Computed values

| Formula | Space group | Case | Theory | Remark | E_surf [J m-2] |
|---|---|---|---|---|---|
| cubic perovskite SrTaO3 | Pm-3m | (110)-oriented surface | r2SCAN+rVV10 | - | 1.53 |
| MgNbRhZn | F-43m | (111) surface | r2SCAN | may be polar | 1.96 |
| BaBi2S4 | Pnma | (111) surface | r2SCAN | - | 0.46 |
| LiTiTa3N5 | Pmm2 | (031)-oriented surface | r2SCAN | - | 2.39 |
| PtSbAs | Pbca | (111) surface | r2SCAN+rVV10 | - | 1.45 |
| Gd3MgHO5 | Cmc21 | (110)-oriented surface | r2SCAN | - | 0.95 |
| Zr2Au3Al4 | Cmce | (101) surface | r2SCAN | - | 1.46 |
| AlNbN2 | P63/mmc | (10-13) surface | r2SCAN | - | 2.82 |
| LuScSb2 | I41/amd | (001)-oriented surface | r2SCAN+rVV10 | - | 0.77 |
| Zr3Os3BP2 | P-62m | (10-10)-oriented surface | PBEsol | - | 2.42 |
| Ba5Ge2N6 | C2/m | (20-1)-oriented surface | r2SCAN+rVV10 | perhaps lowered by a distortion | 0.64 |
| ScW3B4 | Amm2 | (104)-oriented surface | PBEsol | - | 3.47 |
| Bi2NiMn2O8 | C2/m | (31-1)-oriented surface | r2SCAN+U+rVV10 | - | 0.86 |
| Mg2HgSe3 | Cc | (101)-oriented surface | r2SCAN+rVV10 | - | 0.52 |
| Rb13K4CuC18O18N18 | C2 | (20-1) surface | r2SCAN | - | 0.28 |
| Ag4CdAl3 | P3m1 | (0001)-oriented surface | PBEsol | - | 0.73 |